We ran DFT-r2SCAN on La<sub>3</sub>Pt<sub>2</sub>Si<sub>4</sub> (C2/m) and found that its ρλ product along the least favorable axis is 43.7 ×10⁻¹⁶ Ω m². When Y<sub>5</sub>TiAs<sub>6</sub> (C2/m) is calculated with DFT-r2SCAN, the ρλ product along the least favorable axis is 39.1 ×10⁻¹⁶ Ω m². We ran DFT-r2SCAN on Y4Ta2Si3C3 (C2/c) and found that its ρλ product along the least favorable axis is 92.8 ×10⁻¹⁶ Ω m². When Hf<sub>2</sub>FeGa (P4/mmm) is calculated with DFT-r2SCAN, the ρλ product along the least favorable axis is 44.4 ×10⁻¹⁶ Ω m². We ran DFT-r2SCAN on AgSe3 (I4/mmm) and found that its ρλ product along the least favorable axis is 8.99 ×10⁻¹⁶ Ω m². When La<sub>3</sub>InSb (Fmmm) is calculated with r2SCAN+rVV10, the ρλ product along the least favorable axis is 65.4 ×10⁻¹⁶ Ω m² and the spin polarization P of the electric current is -4 %. When Zr3Au4Zn2 (C2/m) is calculated with DFT-r2SCAN, the ρλ product along the least favorable axis is 26.9 ×10⁻¹⁶ Ω m² and the spin polarization P of the electric current is 1 %. We ran DFT-r2SCAN on Co<sub>5</sub>Ni<sub>3</sub>Al<sub>18</sub> (Cm) and found that its ρλ product along the least favorable axis is 51.0 ×10⁻¹⁶ Ω m². We ran DFT-r2SCAN on TaRh2Pd (P4/mmm) and found that its ρλ product along the least favorable axis is 11.5 ×10⁻¹⁶ Ω m². When YAgBi<sub>2</sub> (P4/nmm) is calculated with r2SCAN+rVV10, the ρλ product along the least favorable axis is 39.7 ×10⁻¹⁶ Ω m². We ran DFT-r2SCAN on LaMoMnSi<sub>2</sub> (I-4m2) and found that its ρλ product along the least favorable axis is 62.7 ×10⁻¹⁶ Ω m² and its spin polarization P of the electric current is -40 %. We ran DFT-r2SCAN on BaSr<sub>2</sub>In (P4mm) and found that its ρλ product along the least favorable axis is 780 ×10⁻¹⁶ Ω m². We ran DFT-r2SCAN on ScTa4Mn5 (P4/mmm) and found that its ρλ product along the least favorable axis is 57.1 ×10⁻¹⁶ Ω m² and its spin polarization P of the electric current is 13 %. When Sc<sub>6</sub>GaSb<sub>2</sub> (P-62m) is calculated with DFT-r2SCAN, the ρλ product along the least favorable axis is 61.7 ×10⁻¹⁶ Ω m² and the spin polarization P of the electric current is -18 %. We ran DFT-r2SCAN on CaRuPdSi<sub>2</sub> (I-4m2) and found that its ρλ product along the least favorable axis is 18.4 ×10⁻¹⁶ Ω m². When MnFe<sub>3</sub>As<sub>4</sub> (Pm) is calculated with DFT-r2SCAN, the ρλ product along the least favorable axis is 69.0 ×10⁻¹⁶ Ω m² and the spin polarization P of the electric current is -67 %.